| Compound | Symmetry | System | Functional | Remark | Maximum zone-center phonon frequency (no LO-TO splitting) [cm⁻¹] |
|---|---|---|---|---|---|
| Li2MgGeS2Se2 | #5 | - | DFT-PBEsol | without LO-TO splitting | 393 |
| orthorhombic perovskite strontium zirconium oxide | #62 | under +6.75% shear between [010] and [100] | DFT-PBEsol | without LO-TO splitting | 779 |